| compound | case | theory | remark | ⟨ECoN⟩ of Zn | mean Zn–ligand bond length [Å] | average Bader effective charge of Zn [e] | minimum distance r_min from Zn to the O vacancy site [Å] | mean change in the vectors of bonds distant from the dopant sites [Å] |
|---|---|---|---|---|---|---|---|---|
| a free-standing (101) film of 6 cation layers cut from tetragonal (P42/nmc) ZrO2 | indexed on a 3.6 × 3.6 × 5.2 Å cell, bare, doped with 1 Zn for Zr and 1 O vacancy per 45 Å² cell, dopants in the middle layers | r2SCAN+rVV10 | not checked against measurements; the doped film is only metastable | 5.1 | 2.141 | 1.38 | 4.18 | 0.14 |